{"formula": "AuNaI4", "sg": "F222", "xc": "GGA-PBE", "density [g/cm³]": 2.00, "energy above competing phases [meV/atom]": 47, "cohesive energy [eV/atom]": 1.99}